Computed values

Crystal  Space group  System  Functional  Bader charge on Au for defect charge state q = 0 [e]  Bader charge on Au for defect charge state q = -1 [e]  Bader charge on Au for defect charge state q = -3 [e]
Ge<sub>4</sub>Se<sub>3</sub>S  P-1  Au<sub>Ge</sub>, chemically ordered alloy, 2i lattice site, coordination shell of 1 S and 2 Se with mean radius 2.53 Å  r²SCAN+rVV10  0.10  0.02  -0.31